DFT results

crystal, system, method, remark, result
gaseous Mo(cyclo[NSiH2NHSiH2])(N(CH3)2)3, -, ωB97M-V//ωB97X-D3(BJ), -, singlet–triplet energy difference (triplet minus singlet) 33.6 kJ/mol
gaseous IrO(hfac)(CO)2, hfac: hexafluoroacetylacetonate, PW6B95-D3(BJ)//ωB97X-D3(BJ), -, singlet–triplet energy difference (triplet minus singlet) 42.2 kJ/mol
gaseous Pt(NH2)2F4, -, r2SCAN-D4//ωB97X-D3(BJ), "spin-contaminated; a species has a lower, rearranged form", singlet–triplet energy difference (triplet minus singlet) 12.9 kJ/mol
gaseous RuCl3F, -, r2SCAN-D4//ωB97X-D3(BJ), a ground state's spin is unsure, singlet–triplet energy difference (triplet minus singlet) 2.2 kJ/mol; energy of the quintet relative to the singlet -27.9 kJ/mol
gaseous Co(CH3)(CO)3, -, ωB97M-V//ωB97X-D3(BJ), -, singlet–triplet energy difference (triplet minus singlet) 3.8 kJ/mol
gaseous NiHBrCl2, -, PBE0-D3(BJ)//ωB97X-D3(BJ), "spin-contaminated; a species has a lower, rearranged form", singlet–triplet energy difference (triplet minus singlet) 1.1 kJ/mol
gaseous Ru(SiClF2)Cl3, -, ωB97M-V//ωB97X-D3(BJ), -, singlet–triplet energy difference (triplet minus singlet) 2.9 kJ/mol
gaseous RuO(HCOO)F3, -, PW6B95-D3(BJ)//ωB97X-D3(BJ), -, singlet–triplet energy difference (triplet minus singlet) 30.6 kJ/mol
gaseous Ni(SiHCl2)(tmeda)Cl, tmeda: tetramethylethylenediamine, r2SCAN-D4//ωB97X-D3(BJ), -, singlet–triplet energy difference (triplet minus singlet) 26.5 kJ/mol